Computed values

LaCoZn₆ (P4/mmm) by HSE06 (remark: not the ground state; doubtful) => total magnetic moment per atom 0.26 μB per atom
TiCo5Al4 (P4/mmm) by r2SCAN (remark: doubtful) => total magnetic moment per atom 0.04 μB per atom